First-principles data

When the reaction MoCp(CO)2(NO)* + O* → MoCp(CO)(NO)* + CO2* on Mo(111) is calculated with harmonic transition-state theory on RPBE//rev-vdW-DF2 (remark: a much lower path may exist; only an estimate, as no saddle converged), the log10 of the forward rate constant in s⁻¹ (200 °C, per site at unit coverages) is -16.0, the log10 of the forward rate constant in s⁻¹ (300 °C, per site at unit coverages) is -11.0, the log10 of the forward rate constant in s⁻¹ (400 °C, per site at unit coverages) is -7.5 and the log10 of the backward rate constant in s⁻¹ (300 °C, per site at unit coverages) is -13.6.
When rutile TiO2 with 2 Al for Ti and 1 O vacancy in 8 formula units (lowest arrangement found, (101) film at -2% biaxial strain, space group P1, the ideal rutile cell's axes, single domain at 0 K and fixed strain) is calculated with DFT (PBEsol) (remark: the same calculation in r2SCAN+rVV10 missed its lab check; undoped rutile TiO2 comes out much too soft), the permittivity between fields of ±1 MV/cm (normal to the film) is 63.5, the polarization induced by 1 MV/cm (normal to the film, in the stiffer sense) is 5.33 μC/cm² and the energy density stored at 1 MV/cm (normal to the film, in the stiffer sense) is 2.60 J/cm³.
When one CO2 molecule in SiO2 (amorphous, low density) (solute at rest in its lowest-energy site in one amorphous cell, centred 2.85 Å from the nearest atom of the solute-free host, minimum solute–host separation r(C–O) = 2.86 Å) is calculated with r2SCAN+rVV10 (remark: the glass is a bond-switching model), the harmonic wavenumber of the guest with the glass held still (highest mode) is 2410 cm-1, the harmonic wavenumber of the guest with the glass held still (2nd highest mode) is 1350 cm-1, the harmonic wavenumber of the guest with the glass held still (3rd highest mode) is 640 cm-1, the harmonic wavenumber of the guest with the glass held still (4th highest mode) is 640 cm-1, the harmonic wavenumber of the guest with the glass held still (5th highest mode) is 110 cm-1 and the harmonic wavenumber of the guest with the glass held still (6th highest mode) is 100 cm-1.
When I adatom on Si-terminated NiSi2(111) is calculated with RPBE//rev-vdW-DF2 (remark: the same calculation in rev-vdW-DF2 missed its lab check), the adsorption energy (negative if bound) is -2.07 eV and the formation energy (against HI(g) and H2(g)) is -1.03 eV.
We ran HSE06 ΔSCF on r2SCAN geometries on an In atom (with a share of the trapped electrons; neighbours O at 2.19, 2.21, 2.22 and 2.33 Å; nearest metal In at 3.25 Å; 2.2 Å from the defect) at an O vacancy (charge 0; the missing O was bonded to 2 In and 1 Ga; nearest metals In at 2.2 Å, In at 2.3 Å, Ga at 2.9 Å, In at 3.0 Å and Zn at 3.4 Å) in amorphous indium gallium zinc oxide with an atomic ratio of In:Ga:Zn = 2:3:1 (remark: not checked against measurements; a learned potential made the glass; it may ionize in a larger cell) and found that its core-level In 3d binding-energy shift (relative to its element's mean in the defect-free film) is -1.38 eV.
When an isolated Mo adatom on Cu(111) with 25% Ga in the top layer is calculated with transition-state theory on RPBE with r2SCAN+rVV10's prefactor (remark: not checked against measurements; the added element's arrangement is assumed; only a scale, as the barrier is under 3 kT), the rate per path of hopping in the easiest direction (100 °C) is 6.1e+10 s⁻¹, the rate per path of hopping in the easiest direction (250 °C) is 1.3e+11 s⁻¹ and the rate per path of hopping in the easiest direction (400 °C) is 2e+11 s⁻¹.
We ran DFT (r2SCAN) on O-vacancy defect near the interface of an amorphous SiO2 film on amorphous InGaZnO4 (model #2) (5.3 Å into the amorphous SiO2 from interface 2, total charge +1, reaction: among the atoms of Si-H-Si, a step that breaks O-Si and Si-H and forms Si-Si and O-H) (remark: one path at one site in one model; a more direct path may be much lower; an end point may not be fully relaxed; may include a change elsewhere in the stack; more than one step, with one saddle converged; the path dips below its start; not checked against measurements) and found that its forward barrier is 2.72 eV.
We ran r2SCAN+rVV10 on vacancy-compensated Mg-doped ZrO2 (monoclinic, P21/c) with 9.38% Mg on cation sites and 4.69% vacancies on O sites (zero external stress, random alloy modelled by one Zr29Mg3O61 SQS) and found that its mean Bader charge of Mg is 1.77 e, its mean Bader charge of Zr is 2.67 e and its mean Bader charge of O is -1.36 e.
We ran ωB97M-V//ωB97X-D3(BJ) on gaseous AlH (name: aluminium monohydride) (remark: not checked against measurements; more diffuse functions might bind the anion more) and found that its adiabatic electron affinity is 0.05 eV and its anion vertical detachment energy is 0.04 eV.
We ran RPBE//rev-vdW-DF2 on cyclo[C(CH2CH3)CH2CH2CH2CH2](ads) on Ru(10-15) (remark: the same calculation in rev-vdW-DF2 missed its lab check) and found that its formation energy (against CH4(g) and H2(g)) is 6.43 eV.
When a Zn atom (bonded to 6 O; to 4 O without the defect; 3.44 Å from the defect) at an O vacancy (charge +2; the missing O was bonded to 1 In and 3 Zn; nearest metals Zn at 2.1 Å, In at 2.2 Å, Zn at 2.7 Å, Zn at 2.8 Å and Ga at 3.3 Å) in low-density a-InGaZnO4 model with ρ = 5.53 g·cm⁻³ is calculated with DFT (r2SCAN) (remark: not checked against measurements; a learned potential made the glass; without the cell's charged background, about 0.2 eV higher per unit of positive charge; with the core hole its sign may differ), the initial-state Zn 1s binding-energy shift (relative to its element's mean in the defect-free film) is -0.19 eV and the initial-state Zn 1s binding-energy shift (relative to the same atom without the defect) is -0.03 eV.
We ran BEEF-vdW on rev-vdW-DF2 geometries on an ordered monolayer of the alkene C14H25F3 (Si-H* + R-CH=CH2 → Si-CH2CH2R*, R = 12,12,12-trifluorododecyl) on H-terminated Si(100)-(2×1) (one H per dimer atom) (2-molecule cell, 3.38 molecules/nm²) (remark: not checked against measurements) and found that its reaction energy per molecule (from the uncoated surface and the gas, negative if favourable) is -2.08 eV.
We ran r2SCAN+rVV10//rev-vdW-DF2 on the reaction Rh(cyclo[CH2CH2CHCHCH2CHCHCH])(Cp)* → Rh(Cp)* + cyclo[CH2CH2CHCHCH2CHCHCH]* on Rh(211) (remark: this method puts whole depositions too far uphill; the slab's lower magnetic state isn't used) and found that its reaction energy (each species adsorbed separately) is -0.78 eV.
We ran hybrid DFT (HSE06) on a Cu interstitial in tetragonal ordered Ge0.25Si0.75 (space group P-4m2, No. 115) (ordered alloy) (remark: a lower state may be missing; a less sure level; may be too deep; less sure for a partly filled d or f shell; this method missed its lab check) and found that its transition level above valence band (+1/0) is 0.77 eV and its transition level below conduction band (+1/0) is 0.16 eV.
We ran unimolecular rate theory on CCSD(T)//PBE0-D3(BJ) on gaseous dmbd (10 Pa in 100 Pa of N2, dmbd: 2,3-dimethylbutadiene) (remark: the same calculation in ωB97M-V missed its lab check on main-group rates; faster routes may be missing) and found that its log10 of an upper bound on the total one-step unimolecular decomposition rate in s⁻¹ (100 °C) is -33.8, its log10 of an upper bound on the total one-step unimolecular decomposition rate in s⁻¹ (200 °C) is -22.4, its log10 of an upper bound on the total one-step unimolecular decomposition rate in s⁻¹ (300 °C) is -15.0, its log10 of an upper bound on the total one-step unimolecular decomposition rate in s⁻¹ (400 °C) is -9.8 and its temperature at which an upper bound on the total one-step unimolecular decomposition rate reaches 0.01 s⁻¹ is 635 °C.
We ran DFT (r2SCAN) on vacancy-trapped chlorine in cubic elemental tantalum (space group Im-3m, No. 229) (exposed to HCl and H2 at 1 bar each, equilibrium vacancy population, compound formation suppressed) (remark: not checked against measurements) and found that its log10 of the solubility in Cl atoms per host atom (100 °C) is -37.3, its log10 of the solubility in Cl atoms per host atom (400 °C) is -22.5 and its log10 of the solubility in Cl atoms per host atom (800 °C) is -15.5.